Computed values

According to a mean-field microkinetic model on r²SCAN+rVV10//rev-vdW-DF2 (worse than guessing on published processes), thermal Ru ALD (precursor: Ru(acac)2(CO)₂, reactant: H₂O, substrate: Ru(101̄1)) (doses: 10 Pa for 2 s then 100 Pa for 10 s, with 5 s purges, acac: acetylacetonate) (remark: this model missed its lab check; the precursor already loosens a ligand as it lands; the model has no sink for the precursor's carbon, so any that stays limits growth; self-limited growth) has a net Ru growth per cycle at 300 °C of 2.4 atoms/nm² and a net Ru growth per cycle at 400 °C of 3.5 atoms/nm².